Ru(10-10) bearing 1.1 terrace F per nm², etch step *RuO3 + *F → RuO3F(g) (the Ru is an adatom, and takes F from the terrace), 0.92 nm² cell
functional: RPBE//r2SCAN+rVV10
remark: not checked against measurements; its electronic state is in doubt; r2SCAN+rVV10's magnetism here may be an artefact; the initial surface has a lower form; the open-shell product is less sure
reaction energy (to the separated products): 5.31 eV

the reaction HBr* → Br* + H* on Mo/Si-terminated tetragonal MoSi2(110)
functional: r2SCAN+rVV10//rev-vdW-DF2
remark: not checked against measurements
reaction energy (each species adsorbed separately): -1.27 eV